Calculated properties

* Fe(100) deposited on rhombohedral CuAlO2(01-12): r²SCAN+rVV10 (remark: this method failed a lab check: work of separation) interfacial work of separation 1.60 J/m²
* Al2CO in Pna2_1, orthorhombic: r²SCAN+rVV10 heat of formation -1.45 eV/atom
* Nb2Se(100) deposited on cubic ZnS(110): r²SCAN+rVV10 (remark: this method failed a lab check: work of separation) interfacial work of separation 0.941 J/m²
* VCo3 in Pm-3m: DFT-r2SCAN density 8.73 g cm⁻³, ΔE vs. competing phases 42 meV per atom, atomization energy per atom 4.75 eV/atom, N(E_F) 0.66 per eV per atom
* SrF2(111) deposited on HfGeO4(001): r²SCAN+rVV10 interfacial work of separation 0.760 J/m², minimum distance across the interface d_min 2.11 Å, interface dipole barrier -1.50 eV
* Cd2SeTe(001) contacted by ErAs: r²SCAN with HSE06 band edges (remark: this method failed a lab check: a barrier's change between two contacts on one III–V crystal; this method failed a lab check: a barrier's change between two nitrides or other such compounds on Si or Ge; 4f levels left out) Schottky barrier to the conduction band 0.210 eV, Schottky barrier to the valence band 0.886 eV
* In0.875Ga0.125As/In0.0625Al0.9375As0.5625Sb0.4375 on GaSb(001): HSE06 + spin-orbit coupling conduction-band edge of In0.0625Al0.9375As0.5625Sb0.4375 above that of In0.875Ga0.125As 1.08 eV, valence-band edge of In0.875Ga0.125As above that of In0.0625Al0.9375As0.5625Sb0.4375 -0.0122 eV, calculated E_g(In0.875Ga0.125As) 0.218 eV, calculated E_g(In0.0625Al0.9375As0.5625Sb0.4375) 1.28 eV
* interface between a-Si2Ta2O9 and GaN: DFT-r2SCAN (remark: a learned potential made the glass) density ρ of the insulating film 4.57 g cm⁻³, ion-clamped dielectric constant of the insulator 2.94
* CoB(210) deposited on perovskite CaSnO3(010): r²SCAN+rVV10 minimum distance across the interface d_min 1.45 Å, interface dipole barrier 0.623 eV
* Ca2TbMgMn3As3O3 in P4/nmm, tetragonal: DFT-r2SCAN misfit strain for the best symmetry-preserving match to Fe(001) 1.4 %, minimum matching area on Fe(001) within 2% lattice mismatch 16 Å², misfit strain ε on Fe(001) (optimal simple match with symmetry preserved) 1.4 %, strain ε at the optimal simple lattice match with Fe(001) 1.4 %
* MgAl2O4(100)/Ba3TiS5(001) stack: r²SCAN+rVV10 with HSE06 band edges valence-band edge of MgAl2O4 above that of Ba3TiS5 -3.82 eV, conduction-band edge of MgAl2O4 above that of Ba3TiS5 1.25 eV
* RbCaF3(100)/Ca4P2O(001) stack: r²SCAN+rVV10 with HSE06 band edges valence-band edge of RbCaF3 above that of Ca4P2O -6.09 eV, conduction-band edge of RbCaF3 above that of Ca4P2O 0.590 eV